| formula | symmetry | system | functional | remark | result |
|---|---|---|---|---|---|
| baddeleyite (ZrO<sub>2</sub>) | - | substitutional Y impurity at the Zr site (Y<sub>Zr</sub>), charge 0, spin 1/2, about C1 symmetry, nucleus: O with 2 Zr at 2.00 to 2.12 Å and 1 Y at 2.17 Å, 2.89 Å from the atom with the most spin | HSE06 | a lower, rearranged state exists | isotropic part of the ¹⁷O hyperfine tensor -5.75 MHz; uniaxial hyperfine constant b of the oxygen-17 nucleus (A∥ = a + 2b) -5.27 MHz; C<sub>Q</sub>(¹⁷O) -0.93 MHz; EFG asymmetry parameter η 0.33; spin-up minus spin-down electron count in the atom's Voronoi cell 0.029 electrons; spin-up minus spin-down s occupation in the atom's PAW sphere 0.001 electrons |
| alpha-Al<sub>2</sub>O<sub>3</sub> | R-3c | Y-Zn pair (Y<sub>Al</sub>–Zn<sub>Al</sub>), charge +1, spin 1, about C1 symmetry, nucleus: O with 4 Al at 1.86 to 2.00 Å, 4.7 Å from the atom with the most spin | DD-PBE0 on HSE06 geometries | - | isotropic part of the ¹⁷O hyperfine tensor -5.79 MHz; uniaxial hyperfine constant b of the oxygen-17 nucleus (A∥ = a + 2b) -5.50 MHz; C<sub>Q</sub>(¹⁷O) 1.66 MHz; spin-up minus spin-down electron count in the atom's Voronoi cell 0.059 electrons |
| HfO2 | Pca21 | C on O's site next to La on Hf's site, charge 0, spin 1/2, on the O site with 4 Hf at a mean 2.18 Å, about C1 symmetry, nucleus: O with 4 Hf at 2.13 to 2.40 Å, 2.52 Å from the atom with the most spin | r2SCAN on HSE06 geometries | the electron may be partly the host's own; in a test radical the isotropic part was over 25% off the all-electron value | isotropic part of the ¹⁷O hyperfine tensor -25.1 MHz; uniaxial hyperfine constant b of the oxygen-17 nucleus (A∥ = a + 2b) -8.16 MHz |
| HfZrO4 | Pc | W on Hf's site next to interstitial O, polar orthorhombic phase, Hf and Zr in alternate (001) planes, charge -2, spin 1, about C1 symmetry, nucleus: O with 1 W at 2.08 Å, 2 Zr at 2.13 to 2.30 Å and 1 Hf at 2.24 Å, 2.08 Å from the atom with the most spin | DD-PBE0 on HSE06 geometries | - | isotropic part of the ¹⁷O hyperfine tensor -0.36 MHz; uniaxial hyperfine constant b of the oxygen-17 nucleus (A∥ = a + 2b) 2.67 MHz; C<sub>Q</sub>(¹⁷O) -2.71 MHz; spin-up minus spin-down electron count in the atom's Voronoi cell 0.063 electrons |